Computed values

formula  symmetry  system  method  remark  result
K₂AgAuS₂  C2/m  (010)-oriented surface, 9.5 Å thick film  TM  -  calculated Eg^dir 2.062 eV
CrVP₂O₈F₂  P1̄  neutral Vac_{O} (site 1 of 4), 28 atoms per supercell  r2SCAN meta-GGA  -  total spin magnetic moment of the cell 8 μ_B; largest atomic spin magnetic moment 2.811 μ_B
SrAg₂GeSi  I4mm  (100)-oriented surface, 6.6 Å thick film  HISS  -  electron work function 3.9 eV
MnPd₄Zn₃  Pmmm  -  r²SCAN+SOC  -  magnetic moment per atom 0.6 Bohr magnetons per atom
HNiOCl  Cm  Au substituting for Ni, 1 in 9  DFT (PBEsol)  -  largest atomic spin magnetic moment 1.533 μ_B
ZrPdAg  I4mm  -  rev-vdW-DF2  -  density of states within about 0.2 eV of the Fermi energy 0.496 states/eV per atom; mean Fermi speed 4.364 10⁵ m/s
PtSeTe  P3m1  neutral V_{Te} (site 1 of 5), 45 atoms per supercell, pure elements as reference  r2SCAN meta-GGA  doubtful: it includes the strain energy of another functional's geometry  ΔEf 1.5 eV
BaCa₂Mg₉  R3̄m  -  DFT (PBEsol)  -  unit-cell parameter a 6.255 Å; unit cell dimension c 29.76 Å
Rb2Al2SeS3  P1  -  DFT (PBEsol)  -  median energy of optical transitions 6.748 eV; mixing energy relative to RbAlS₂ and RbAlSe₂ in the C2/c structure 1.644 meV atom⁻¹
GaB₄P₅  R3m  neutral Liᵢ, 30 atoms per supercell  r2SCAN meta-GGA  -  maximum atomic displacement in the host lattice 0.065 Å
La3CoBi  R-3m  Ru substituting for Co, 1 in 7  r2SCAN meta-GGA  -  substitution energy -0.6 eV
Ti₈C₃N₂  C2/m  (110)-oriented surface, 10.2 Å thick film  r²SCAN+D3(BJ)-ATM  -  density of states within about 0.2 eV of the Fermi energy 0.761 states/eV per atom
vanadium aluminium carbide MAX phase  -  Li_{Al}, 1 in every 8 substituted  HISS  -  density of states within about 0.4 eV of the Fermi energy 0.428 states/eV per atom
BaWN₃  C2/m  (110)-oriented surface, 14.9 Å thick film  mBEEF  -  calculated Eg^dir 1.460 eV
MnCo3  R-3m  (0001) surface, 15.8 Å film  HSE06 hybrid DFT  -  calculated Eg 0.0 eV
Ba5RhAu2  Pbam  -  DFT (PBEsol)  -  average volume per atom 35 Å³/atom